Simulation summary

MnFePt2Ni4 (space group Pmm2), -0.8% biaxial strain in the (001) plane by PBEsol → volume 12 Å³ per atom
tetragonal Y2P (space group P4/nmm, #129) by rMS-RPBEl → DOS near EF (about ±0.2 eV) 0.667 states/eV per atom
tetragonal ZrFeNi6 (space group P4/mmm, #123) by PBEsol → B0 204 GPa
rhombohedral CuAl2Se4 (space group R-3m, #166) by r²SCAN+D3(BJ) → volume 22 Å³ per atom
trigonal InAl5P2As4 (space group P3m1, #156), biaxially strained by -1% in the (0001) plane by r²SCAN → electron effective mass 0.34 m0
triclinic NaAg3C4N4S4 (space group P1, #1) by PBEsol (remark: doubtful) → directional harmonic mean hole mass ⟨1/mh*⟩⁻¹ 2.006 m0
rhombohedral YPd4Cu2Si (space group R-3m, #166) by r²SCAN → volume 15 Å³ per atom
tetragonal Nb6MoRu (space group I4/mmm, #139), [110]–[001] shear strain: +1.2% by M11-L → DOS near EF (about ±0.2 eV) 0.670 states/eV per atom